Simulation summary

Formula; Symmetry; Functional; Result
Sr2GeN2; P42/mbc; HSE06; calculated minimum direct energy gap 0.38 eV
PbHf₂O₅; C2/m, #12; r2SCAN; "mass per unit volume 9.55 g/cm³; energy of cohesion 6.81 eV/atom"